When the (100) surface of Ga2AlAsSb2 in Imm2 (6.4 Å film) is calculated with PBE, the ionization potential is 4.70 eV.

We ran PBE+D3(BJ) on substitutional Fe on the Ga site (next to 1 Ga, 2 Se and 1 Te) in Ga3Te2Se in No. 12 (1 in 18) and found that its substitution energy is 1.84 eV.

We ran LDA on the (001) surface of galena (lead sulphide) in No. 225 (15.0 Å film) and found that its electron affinity is 3.97 eV. In the lab, PbS (Fm-3m) shows an electron affinity of 4.6 eV (300 K).

We ran PBEsol on ordered Sn0.5Ge0.5 in No. 164 and found that its formation energy is 0.12 eV/atom.

We ran MACE-MPA-0 (machine-learned potential) on InAlGaScO6 in No. 146 and found that its elastic Debye temperature is 593.9 K.

We ran PBE on B substituting for N (site 1 of 2) in Hf4CN3 in R-3m (16.7% B) and found that its density of states within about 0.4 eV of the Fermi level is 0.279 states/eV per atom.

When the (11-20) surface of NiPd in R-3m (3.9 Å film) is calculated with LDA, the mean distance to the nearest neighbour is 2.440 Å, the distance between the film's outermost nuclei is 2.643 Å and the shortest distance between two atoms is 2.251 Å.

We ran r2SCAN on a neutral Si-on-Tc antisite in ThTc2Si2 in I4/mmm (under +1.6% of biaxial strain in the (001) plane (on the ordered crystal's own axes), 25-atom cell) and found that its density of states within about 0.4 eV of the Fermi level is 0.717 states/eV per atom.

When a neutral vacancy on the W sublattice in ordered W0.5Mo0.5SSe in No. 187 (24-atom cell) is calculated with PBE+D3(BJ) (remark: doubtful: the moment doesn't fit the electron count, so bands are partly filled on this k-mesh), the net spin moment of the cell is 0.735 μB and the largest spin moment on one atom is 0.086 μB.

We ran PBEsol+D3(BJ) on the (0001) surface of β-Si3N4 in P63/m (4.4 Å film) and found that its ionization potential is 5.89 eV.

When ordered KBr0.75Cl0.25 in No. 221 is calculated with HSE03, the calculated band gap is 5.60 eV.

We ran optB88-vdW on TiMoN in I41md and found that its density of states within about 0.2 eV of the Fermi level is 0.766 states/eV per atom.

We ran vdW-DF-C09 on anti-Ruddlesden–Popper Ca4As2O in No. 139 and found that its calculated widest gap near the Fermi level is 1.252 eV and its calculated gap between filled and empty levels is 1.252 eV.

We ran PBE on titanium in No. 63 and found that its lattice constant a is 2.932 Å, its lattice constant b is 5.084 Å, its lattice constant c is 4.642 Å, its density is 4.596 g/cm³, its mean distance to the nearest neighbour is 2.872 Å and its mean distance from Ti to its 12 nearest neighbours is 2.903 Å. Experiment gives Ti (phase not stated) a density of 4.51 g/cm³ (one of several solid forms).

When the (11-20) surface of Si2GeSn in P3m1 (6.1 Å film, hydrogen-capped) is calculated with PBEsol, the electron affinity is 3.30 eV.

When 3C-silicon carbide(110) (13.9 Å film, hydrogen-capped) is calculated with GLLB-SC, the calculated smallest direct gap is 3.042 eV. Measurements on bulk SiC (3C, F-43m) find a smallest direct gap of 5.8 eV (X5v-X1c critical point transition, assigned with band calculation, reflectivity).

When NiCo2Si6(100) in No. 71 (7.5 Å film) is calculated with PBEsol, the mean distance to the nearest neighbour is 2.299 Å, the distance between the film's outermost nuclei is 5.795 Å and the shortest distance between two atoms is 2.272 Å.

When the (010) surface of SnS in Pnma (6.0 Å film) is calculated with LDA, the surface energy is 0.65 J/m2.

We ran mBJ on a neutral vacancy on the S sublattice in O3-type sodium chromium disulfide in No. 166 (28-atom cell) and found that its net spin moment of the cell is 21 μB and its largest spin moment on one atom is 2.846 μB.

We ran PW91 on MnFe2 in No. 164 (remark: not the ground state) and found that its density of states within about 0.2 eV of the Fermi level is 1.639 states/eV per atom, its mean Fermi velocity is 2.932 10⁵ m/s and its largest spin moment on one atom is 0.000 μB.

We ran HSE06 on ordered Hf0.5Zr0.5Sn2S4Se2 in No. 1 and found that its calculated widest gap near the Fermi level is 1.326 eV and its calculated gap between filled and empty levels is 1.326 eV.

When substitutional Ga on the Zn site in ZnCaO2 in No. 115 (1 in 8) is calculated with PBEsol, the calculated widest gap near the Fermi level is 1.585 eV and the calculated gap between filled and empty levels is 0.000 eV.

We ran PBEsol on ordered Mg0.5Zn0.5Se(11-20) in No. 156 (8.2 Å film) and found that its ionization potential is 6.05 eV.

When the (110) surface of FeCoPtNi in P4mm (3.7 Å film) is calculated with r2SCAN, the calculated band gap is 0.00 eV.